DFT results

| Formula | System | Theory | Ta–Br separation for the bond that undergoes scission in the reaction [Å] | Mayer bond order of the reaction's scissile Ta–Br bond | d(Ta–Ge) for the bond formed by the reaction [Å] | Tantalum-germanium bond order from Mayer analysis for the bond that the reaction forms | d(Ge–Br) for the bond formed by the reaction [Å] | Germanium-bromine bond order from Mayer analysis for the bond that the reaction forms |
|---|---|---|---|---|---|---|---|---|
| the reactant complex of the gas-phase insertion TaBr5 + GeH2 → Ta(GeH2Br)Br4 | singlet | ωB97X-D3(BJ) | 2.63 | 0.68 | 3.23 | 0.23 | 2.52 | 0.58 |